With SevenNet-l3i5 (machine-learned potential), we obtain for neutral interstitial oxygen in Pd2Cu3 (C2/m, No. 12) (30-atom supercell, Cu-rich conditions) a ΔE_f of -0.31 eV.
With BEEF-vdW, we obtain for a neutral missing selenium atom (site 2 of 4) in HfZr2TaSe8 (C2/m, No. 12) (24-atom cell, chemical potentials of the pure elements) (remark: doubtful: it includes the strain energy of another functional's geometry) a ΔE_f of 3.18 eV.
Calculations on a neutral Al-on-Zr antisite (site 3 of 3) in Zr3Ta3Al2C4 (P3m1) (36-atom cell, from the pure elements) with DFT-HSE06 (remark: doubtful: it includes the strain energy of another functional's geometry) yield a ΔE_f of 3.59 eV.
Calculations on a neutral In vacancy (site 2 of 4) in In4Ga3P6As (Cm) (42-atom cell, from the pure elements) with DFT-PBEsol (remark: doubtful) yield a ΔE_f of 2.55 eV.
With DFT-HSE06, we obtain for a neutral Te vacancy (site 3 of 3) in Hg4ZnSe2Te3 (Cm) (30-atom cell, from the pure elements) (remark: doubtful: it includes the strain energy of another functional's geometry) a ΔE_f of 1.62 eV.
With PBEsol+D3(BJ), we obtain for a neutral sulfur self-interstitial in In2S5 (Cc, No. 9) (28-atom supercell, In-rich conditions) (remark: doubtful: it includes the strain energy of another functional's geometry) a ΔE_f of 1.43 eV.
Calculations on a neutral missing phosphorus atom (next to 2 Mo, 1 Nb and 3 Ta) in TaNbMoP3 (Cm, No. 8) (36-atom cell, chemical potentials of the pure elements) with PET-MAD-S 1.6 (machine-learned potential) yield a ΔE_f of 3.46 eV.
With DFT-PBEsol, we obtain for a neutral iridium-on-zinc antisite (next to 4 Au, 2 Ir and 6 Zn) in IrAu2Zn5 (C2/m, No. 12) (32-atom cell, chemical potentials of the pure elements) (remark: doubtful) a ΔE_f of 0.85 eV.
With DFT (LDA), we obtain for neutral interstitial hydrogen in ZrTi2MoN2 (P2/m, No. 10) (24-atom cell, chemical potentials of the pure elements) (remark: doubtful: it includes the strain energy of another functional's geometry) a ΔE_f of -0.82 eV.
Calculations on neutral interstitial carbon in SrMgCu2 (P63/mmc, No. 194) (32-atom cell, chemical potentials of the pure elements) with r2SCAN-L (remark: doubtful: it includes the strain energy of another functional's geometry) yield a ΔE_f of 1.57 eV.
With DFT-PBEsol, we obtain for a neutral O interstitial in NiTeO4 (P-1) (36-atom cell, from the pure elements) (remark: doubtful: it relaxed to a cell whose proportions differ from the given one's by over 8%) a ΔE_f of 2.68 eV.
With DFT-HSE06, we obtain for a neutral N vacancy (site 1 of 5) in In8N5As3 (P3m1) (48-atom cell, from the pure elements) (remark: doubtful: it includes the strain energy of another functional's geometry) a ΔE_f of 0.39 eV.
Calculations on a neutral germanium-on-platinum antisite in a sheet of Ge2PtS2Te2 (35-atom cell, chemical potentials of the pure elements) with DFT-HSE06 yield a ΔE_f of 2.37 eV.
With r2SCAN+rVV10, we obtain for a neutral Tl-on-I antisite in a sheet of AcTlI (24-atom cell, from the pure elements) (remark: doubtful: it includes the strain energy of another functional's geometry) a ΔE_f of 4.30 eV.
With DFT-PBEsol, we obtain for a neutral missing sulfur atom (6-fold site) in Nb6SnS8 (P-3, No. 147) (30-atom cell, chemical potentials of the pure elements) a ΔE_f of 3.30 eV.
With MS1, we obtain for a neutral tellurium self-interstitial in ordered ZnS0.25Te0.75 (Amm2, No. 38) (32-atom cell, chemical potentials of the pure elements) (remark: doubtful: it includes the strain energy of another functional's geometry) a ΔE_f of 1.66 eV.
Calculations on a neutral missing palladium atom (site 3 of 5) in Pd12AuSn3 (P4/mmm, No. 123) (32-atom cell, chemical potentials of the pure elements) with DFT-r2SCAN yield a ΔE_f of 0.96 eV.
With DFT-r2SCAN, we obtain for a neutral missing zinc atom in Hf2ZnC (P21/m, No. 11) (32-atom cell, chemical potentials of the pure elements) a ΔE_f of 2.16 eV.
Calculations on a neutral O interstitial in HfZrTaS6 (P312) (27-atom cell, from the pure elements) with DFT-r2SCAN (remark: doubtful: it includes the strain energy of another functional's geometry) yield a ΔE_f of -1.49 eV.
With MACE-MPA-0 (machine-learned potential), we obtain for a neutral niobium-on-gold antisite in Ta3Nb2Au (P4/mmm, No. 123) (24-atom cell, chemical potentials of the pure elements) a ΔE_f of 0.30 eV.
Calculations on a neutral missing sulfur atom (site 5 of 6) in ordered ZnS0.75Se0.25 (Cm, No. 8) (32-atom cell, chemical potentials of the pure elements) with DFT-HSE06 yield a ΔE_f of 3.99 eV.
Calculations on a neutral missing zinc atom in CaAg2Zn2 (I4/mmm, No. 139) (25-atom cell, chemical potentials of the pure elements) with DFT (LDA) (remark: doubtful: it includes the strain energy of another functional's geometry) yield a ΔE_f of 1.10 eV.
Calculations on a neutral missing oxygen atom in K2MgC2O6 (R-3m, No. 166) (33-atom cell, chemical potentials of the pure elements) with DFT-PBEsol yield a ΔE_f of 5.02 eV.
Calculations on a neutral boron self-interstitial in Co6BSi2 (P-62m, No. 189) (27-atom cell, chemical potentials of the pure elements) with DFT-PBEsol yield a ΔE_f of 1.37 eV.
Calculations on a neutral missing hydrogen atom in Cs4HF3 (Pm-3m, No. 221) (32-atom cell, chemical potentials of the pure elements) with r2SCAN+rVV10 yield a ΔE_f of 1.05 eV.
With optPBE-vdW, we obtain for neutral interstitial carbon in Ti3Mo3Al2 (R32, No. 155) (32-atom cell, chemical potentials of the pure elements) (remark: doubtful: it includes the strain energy of another functional's geometry) a ΔE_f of 0.81 eV.
With DFT-r2SCAN, we obtain for a neutral O interstitial in Cu2NiSnO4 (P2/m) (32-atom cell, from the pure elements) a ΔE_f of -0.55 eV.
With MS-PBEl, we obtain for a neutral missing boron atom in LuIr3B2 (P6/mmm, No. 191) (36-atom cell, chemical potentials of the pure elements) (remark: doubtful: it includes the strain energy of another functional's geometry) a ΔE_f of 0.82 eV.
With DFT (LDA), we obtain for a neutral zirconium-on-vanadium antisite in ordered Hf0.5Zr0.5V2 (F-43m, No. 216) (24-atom cell, chemical potentials of the pure elements) (remark: doubtful: it includes the strain energy of another functional's geometry) a ΔE_f of 0.08 eV.
Calculations on a neutral O vacancy (3-fold site) in MgCoCuO4 (Imma) (28-atom cell, from the pure elements) with DFT-PBEsol (remark: doubtful) yield a ΔE_f of 2.95 eV.
Calculations on a neutral missing tellurium atom (site 3 of 3) in ordered Hg0.6Zn0.4Se0.4Te0.6 (Cm, No. 8) (30-atom cell, chemical potentials of the pure elements) with DFT-r2SCAN yield a ΔE_f of 1.39 eV.
With DFT-HSE06, we obtain for a neutral missing tantalum atom (next to 1 Au, 3 Ta and 12 V) in Ta3V8Au (P3m1, No. 156) (36-atom cell, chemical potentials of the pure elements) (remark: doubtful: it includes the strain energy of another functional's geometry) a ΔE_f of 5.63 eV.